formula, space group, system, method, remark, highest spin moment of any atom [μB], measured
ClH2HoO2(010), "P2_1/m, no. 11", 3.6 Å film, PBEsol, -, 3.840, -
Hg2NiO6Te, "R-3, no. 148", -, r2SCAN, not the ground state, 1.706, -
FeNaO2, "Pc, no. 7", -, r2SCAN, -, 3.672, "FeNaO2 (β, Pna21): ordered moment = 4.2 μB (for Fe, 290 K)"
VP2S6, R3, "sheet, 1 layer", r²SCAN+rVV10, -, 1.360, -